Calculated properties

tetragonal Rb2H2S [I4/mmm]
functional: r2SCAN
heat of formation: -0.74 eV per atom

rhombohedral Nb4Se7S [R3m]
functional: LDA
remark: doubtful: it includes the strain energy of another functional's geometry
heat of formation: -0.93 eV per atom

monoclinic PdNi2Na2Se4 [C2/m]
functional: r2SCAN
heat of formation: -0.64 eV per atom

Mn5NiSn2N2 [I4/mmm]
functional: HSE06
remark: doubtful: it includes the strain energy of another functional's geometry
heat of formation: -0.12 eV per atom